DFT results

Formula  Symmetry  measured  Method  Result
D022 vanadium trialuminide  I4/mmm, #139  -  DFT-r2SCAN  volume 14 Å³/atom
NiFe  R-3m  Fe0.5Ni0.5 (alloy, Fm-3m): ordered moment = 2.6 μB (for Fe, neutron diffraction and magnetometry)  DFT-r2SCAN  density of states within about 0.2 eV of the Fermi level 0.912 states/eV per atom; mean Fermi velocity 3.654 10⁵ m/s; spin polarisation near the Fermi level -69.98 %; largest spin moment on one atom 2.837 μB